Simulation summary

- InGaZnO4 in the amorphous state, Ga atom (bonded to 4 O; to 5 O without the defect; 2.21 Å from the defect) at an O vacancy (charge +2; the missing O was bonded to 1 In and 2 Ga; nearest metals Ga at 1.9 Å, Ga at 2.2 Å, In at 2.3 Å, Zn at 2.8 Å and Zn at 2.9 Å): HSE06 on r2SCAN geometries (remark: such values missed their lab check; a learned potential made the glass) ⁷¹Ga quadrupolar coupling constant C_Q 21.1 MHz